Simulation summary

Formula	Space group	System	Functional	Remark	Calculated E$_{gap}$ [eV]	experimental value
C16H15	P-1	at 0.5 GPa	HSE06+D3(BJ)	doubtful: the cell isn't fully relaxed	1.57	-
triclinic CdSnGe$_{2}$P$_{3}$As	P1	-	WC	-	0.00	-
PtAl4Ga	P4/mmm	on the lattice of PtAl4Si	GGA-PBEsol	-	0.00	-
tetragonal SrGaAlS$_{4}$	P4/nbm	-	GW (G₀W₀@r2SCAN)	-	4.50	-
tetragonal Nb$_{2}$MnFeIr$_{2}$Al$_{2}$	P$\bar{4}$m2	-	MS1	-	0.00	-
Fe9Al2Zn	P-3m1	-	PBEsol+DMFT	-	0.00	-
CBrN	Pmmn	+0.8% biaxial strain in the (010) plane	DD-r2SCANH	-	8.70	-
rhombohedral Hf$_{2}$NbMo$_{3}$	R$\bar{3}$m	+2% biaxial strain in the (0001) plane, other dimensions held	GGA-PBEsol	-	0.00	-
triclinic K$_{2}$CaTiSe$_{4}$	P1	-	r2SCAN0	-	2.68	-
triclinic C$_{4}$H$_{4}$TlI$_{3}$N$_{2}$	P$\bar{1}$	+1.5% uniaxial strain along [010], other dimensions held	PBE0+SOC	-	3.41	-
TiGeSe	P4/nmm	on the lattice of HfGeSe	PBEsol+DMFT	-	0.00	-
monoclinic Hf$_{2}$O$_{3}$	C2/m	+1.5% uniaxial strain along [010], other dimensions held	HSE	-	0.00	-
rhombohedral ordered PbS$_{0.25}$Se$_{0.5}$Te$_{0.25}$	R3m	R3m order with 10% unlike pairs	HSE	-	0.75	-
rhombohedral Nb$_{2}$Co$_{3}$Cu	R$\bar{3}$m	+2% biaxial strain in the (10-10) plane	HSE	-	0.00	-
tetragonal La$_{4}$Tl$_{2}$O	I4/mmm	-	mBEEF	-	0.00	-
tetragonal Zr$_{2}$TiGe$_{2}$	P4/mbm	on the lattice of Zr2TiSi2	r²SCAN	-	0.00	-
Hf2Ni2AlAs	I-42d	-	DD-r2SCANH	-	0.83	-
SbOBr	P4/nmm	+3% biaxial strain in the (001) plane	HSE06+D3	-	2.12	-
tetragonal ordered Ba$_{0.5}$Sr$_{0.5}$Se$_{0.75}$Te$_{0.25}$	I4/mmm	at 8 GPa	HSE	-	2.18	-
hexagonal ordered Rb$_{0.5}$K$_{0.5}$BaSb	P$\bar{6}$m2	on the lattice of CsKBa2Sb2	HSE	-	0.91	-
monoclinic WCr$_{10}$	C2/m	+0.5% biaxial strain in the (010) plane	GGA-PBEsol	-	0.00	-
CsRbSnI6	P4/nmm	-	HSE12	-	0.89	-
Hf2CSe	P63/mmc	+0.8% biaxial strain in the (0001) plane	HSE	-	0.00	-
orthorhombic MnAuNiAl	Pmmm	-	HISS	not the ground state; doubtful: it relaxed to a cell whose proportions differ from the given one's by over 8%	0.00	-
hcp Fe	P63/mmc	+2.4% shear strain between [11-20] and [1-100]	AM05	-	0.00	unstrained Fe (phase not stated): band gap 0 eV (a metal, no gap)
hexagonal HfW$_{2}$	P6$_{3}$/mmc	-	r2SCAN+SOC	-	0.00	-
orthorhombic ordered Mg$_{0.4}$Zn$_{0.6}$Se$_{0.2}$S$_{0.2}$Te$_{0.6}$	C222$_{1}$	-	r2SCAN+D4	-	2.15	-
monoclinic Ga$_{2}$AlB$_{2}$As$_{5}$	Cm	-	MS1	-	0.87	-
orthorhombic Ti$_{4}$N$_{3}$O	Cmmm	-	MGGAC	-	0.00	-
LaLiCdAs2	P3m1	+1.5% biaxial strain in the (0001) plane	GGA-PBEsol	-	0.91	-
monoclinic Ta$_{3}$Nb$_{2}$VAs$_{3}$P$_{3}$	C2	+4.5% uniaxial strain along [001]	rSCAN	-	0.00	-
FeCoSi	P3m1	+1% biaxial strain in the (11-20) plane	GGA-PBEsol	-	0.00	-